First-principles data

Within PBE0-D3(BJ)//ωB97X-D3(BJ), the electron-induced heterolytic cleavage MoFCl → MoF⁺ + Cl⁻ in the gas phase (remark: not checked against measurements) is found to have a thermochemical threshold energy at 0 K of 8.56 eV.
gaseous LuCl2⁻ (singlet, anion of: lutetium dichloride) was studied in ωB97X-D3(BJ), where its Hirshfeld charge on the Lu atom equals -0.11 e and its Hirshfeld charge on each Cl atom equals -0.44 e.